GGA-PBEsol gives monoclinic TaVP$_{2}$O$_{10}$ in Cm an excess enthalpy over a mechanical mixture of C2/m VPO$_{5}$ and C2/m TaPO$_{5}$ of 11.62 meV per atom.